First-principles data

At the r²SCAN level, V_O defect in amorphous In-Zn oxide, In/Zn = 1/3 (153-atom supercell, sample 7, E_F at the CBM, referenced to ½O₂) (remark: a learned potential made the glass; not checked against measurements; the neutral vacancy may ionise in a larger cell) shows a formation energy at the most stable site in charge state 0 of 2.13 eV.
According to HISS, interstitial H in amorphous In-Ga-Zn-O with an In:Ga:Zn atomic ratio of 2:1:2 (161-atom supercell, sample 4, E_F at the CBM, referenced to ½H₂) (remark: a learned potential made the glass; not checked against measurements; corrected for the glass's own relaxation) has a formation energy at the most stable site in charge state +1 of -1.26 eV.
According to HSE06 (relaxed in HSE06), interstitial H in amorphous In-Ga-Zn-O with an In:Ga:Zn atomic ratio of 3:2:1 (174-atom supercell, sample 7, E_F at the CBM, referenced to ½H₂) (remark: a learned potential made the glass; not checked against measurements) has a formation energy at the most stable site in charge state +1 of -1.20 eV, a minimum E_form over sites (q = -1, non-hydride structures omitted at q = -1) of 0.98 eV and a minimum E_form over sites (q = -1, hydroxyl next to 2 trapped electrons) of 0.00 eV.
At the HSE06 (relaxed in HSE06) level, a-Ga₂O₃ containing one V_O (180-atom supercell, sample 4, E_F at the CBM, referenced to ½O₂) (remark: a learned potential made the glass; not checked against measurements) shows a formation energy at the most stable site in charge state 0 of 2.87 eV.
At the r²SCAN level, an O vacancy in amorphous In-Ga-Zn oxide (In:Ga:Zn = 3:1:1) (168-atom sample no. 2, Fermi level at the conduction band minimum, against ½O2) (remark: a learned potential made the glass; not checked against measurements) shows a formation energy at the most stable site in charge state +2 of 0.85 eV and a formation energy at the most stable site in charge state 0 of 2.80 eV.
According to HISS, H interstitial defect in a low-density amorphous InGaZnO₄ network (5.24 g cm⁻³) (averaged over samples, Fermi level at E_C, chemical potential from ½H₂) (remark: a learned potential made the glass; not checked against measurements) has a formation energy at the most stable site in charge state +1 of -0.67 eV and a minimum E_form over sites (q = -1, non-hydride structures omitted at q = -1) of 0.01 eV.
At the HSE06 (relaxed in HSE06) level, a-In-Ga-O (In:Ga = 1:5) containing an H_i defect (180-atom supercell, sample 3, E_F at the CBM, referenced to ½H₂) (remark: a learned potential made the glass; not checked against measurements) shows a formation energy at the most stable site in charge state +1 of -1.02 eV and a minimum E_form over sites (q = -1, non-hydride structures omitted at q = -1) of 0.70 eV.
At the DD-PBE0 level, an O vacancy in amorphous In-Zn oxide (In:Zn = 1:2) (156-atom sample no. 6, Fermi level at the conduction band minimum, against ½O2) (remark: a learned potential made the glass; not checked against measurements) shows a formation energy at the most stable site in charge state +2 of 2.64 eV and a formation energy at the most stable site in charge state 0 of 2.83 eV.
At the DD-PBE0 level, interstitial H in amorphous In-Ga-Zn-O with an In:Ga:Zn atomic ratio of 2:2:1 (168-atom supercell, sample 2, E_F at the CBM, referenced to ½H₂) (remark: a learned potential made the glass; not checked against measurements) shows a formation energy at the most stable site in charge state +1 of -0.97 eV, a minimum E_form over sites (q = -1, non-hydride structures omitted at q = -1) of -0.18 eV and a minimum E_form over sites (q = -1, hydroxyl next to 2 trapped electrons) of -0.50 eV.
According to HSE06 (relaxed in HSE06), interstitial H in amorphous In-Ga-Zn-O with an In:Ga:Zn atomic ratio of 1:2:1 (171-atom supercell, sample 7, E_F at the CBM, referenced to ½H₂) (remark: a learned potential made the glass; not checked against measurements; includes a lasting rearrangement of the glass) has a minimum E_form over sites (q = -1, hydroxyl next to 2 trapped electrons) of 0.31 eV.
At the r²SCAN level, V_O defect in amorphous Ga-Zn oxide, Ga/Zn = 1/2 (156-atom supercell, sample 7, E_F at the CBM, referenced to ½O₂) (remark: a learned potential made the glass; not checked against measurements) shows a formation energy at the most stable site in charge state +2 of 2.62 eV and a formation energy at the most stable site in charge state 0 of 3.00 eV.
According to HSE06, V_O defect in amorphous In-Zn oxide, In/Zn = 1/1 (162-atom supercell, sample 4, E_F at the CBM, referenced to ½O₂) (remark: a learned potential made the glass; not checked against measurements) has a formation energy at the most stable site in charge state +2 of 1.34 eV and a formation energy at the most stable site in charge state 0 of 1.96 eV.
According to r²SCAN, oxygen vacancy in amorphous In–Ga–Zn–O (In:Ga:Zn = 1:4:1) (174-atom supercell, sample 4, E_F at the CBM, referenced to ½O₂) (remark: a learned potential made the glass; not checked against measurements) has a formation energy at the most stable site in charge state +2 of 2.70 eV and a formation energy at the most stable site in charge state 0 of 2.76 eV.
According to HSE06, V_O defect in amorphous In-Ga oxide, In/Ga = 2/1 (180-atom supercell, sample 4, E_F at the CBM, referenced to ½O₂) (remark: a learned potential made the glass; not checked against measurements) has a formation energy at the most stable site in charge state +2 of 1.51 eV and a formation energy at the most stable site in charge state 0 of 2.76 eV.
According to HSE06 (relaxed in HSE06), V_O defect in amorphous In-Ga oxide, In/Ga = 3/1 (180-atom supercell, sample 8, E_F at the CBM, referenced to ½O₂) (remark: a learned potential made the glass; not checked against measurements) has a formation energy at the most stable site in charge state 0 of 2.27 eV.
At the DD-PBE0 level, an O vacancy in amorphous Ga-Zn oxide (Ga:Zn = 1:5) (150-atom sample no. 5, Fermi level at the conduction band minimum, against ½O2) (remark: a learned potential made the glass; not checked against measurements) shows a formation energy at the most stable site in charge state +2 of 4.05 eV and a formation energy at the most stable site in charge state 0 of 2.92 eV.
According to HISS, V_O defect in amorphous In-Zn oxide, In/Zn = 1/5 (150-atom supercell, sample 2, E_F at the CBM, referenced to ½O₂) (remark: a learned potential made the glass; not checked against measurements) has a formation energy at the most stable site in charge state +2 of 2.34 eV and a formation energy at the most stable site in charge state 0 of 2.97 eV.
At the HSE06 (relaxed in HSE06) level, interstitial H in amorphous In-Zn oxide (In:Zn = 5:1) (174-atom sample no. 2, Fermi level at the conduction band minimum, against ½H2) (remark: a learned potential made the glass; not checked against measurements) shows a formation energy at the most stable site in charge state +1 of -1.55 eV, a minimum E_form over sites (q = -1, non-hydride structures omitted at q = -1) of 1.20 eV and a minimum E_form over sites (q = -1, hydroxyl next to 2 trapped electrons) of 0.28 eV.
According to HSE06, an O vacancy in amorphous In-Ga oxide (In:Ga = 1:1) (mean over samples, Fermi level at the conduction band minimum, against ½O2) (remark: a learned potential made the glass; not checked against measurements) has a formation energy at the most stable site in charge state +2 of 1.92 eV and a formation energy at the most stable site in charge state 0 of 2.42 eV.
At the HISS level, oxygen vacancy in amorphous In–Ga–Zn–O (In:Ga:Zn = 5:1:6) (162-atom supercell, sample 4, E_F at the CBM, referenced to ½O₂) (remark: a learned potential made the glass; not checked against measurements; corrected for the glass's own relaxation) shows a formation energy at the most stable site in charge state +2 of 3.24 eV and a formation energy at the most stable site in charge state 0 of 3.27 eV.
At the HSE06 (relaxed in HSE06) level, interstitial H in amorphous In-Ga-Zn-O with an In:Ga:Zn atomic ratio of 1:3:2 (averaged over samples, Fermi level at E_C, chemical potential from ½H₂) (remark: a learned potential made the glass; not checked against measurements) shows a formation energy at the most stable site in charge state +1 of -0.68 eV and a minimum E_form over sites (q = -1, non-hydride structures omitted at q = -1) of 0.45 eV.
According to HSE06, V_O defect in amorphous In-Ga oxide, In/Ga = 1/2 (180-atom supercell, sample 1, E_F at the CBM, referenced to ½O₂) (remark: a learned potential made the glass; not checked against measurements; corrected for the glass's own relaxation) has a formation energy at the most stable site in charge state +2 of 2.11 eV.
At the HSE06 (relaxed in HSE06) level, oxygen vacancy in amorphous In–Ga–Zn–O (In:Ga:Zn = 1:1:2) (162-atom supercell, sample 3, E_F at the CBM, referenced to ½O₂) (remark: a learned potential made the glass; not checked against measurements) shows a formation energy at the most stable site in charge state +2 of 2.08 eV and a formation energy at the most stable site in charge state 0 of 2.47 eV.
According to DD-PBE0, an O vacancy in amorphous Ga-Zn oxide (Ga:Zn = 2:1) (mean over samples, Fermi level at the conduction band minimum, against ½O2) (remark: a learned potential made the glass; not checked against measurements) has a formation energy at the most stable site in charge state +2 of 4.53 eV and a formation energy at the most stable site in charge state 0 of 2.90 eV.